amorphous SiO2 with 4.1 OH per nm², band of the Si-O stretch of OH bonded to Si (the 3rd highest in wavenumber of 3 such; one mode per cell) at the reacting site before the step O-H* + O-SiMe2(NMe2)* → (O)2SiMe2* + HNMe2 (earlier: SiMe2(NMe2)2 binds at O-H and loses NMe2 as HNMe2), 1.5 nm² cell
functional: PBEsol
remark: one small patch, and a learned potential made the glass
mean length of the stretching bonds: 1.643 Å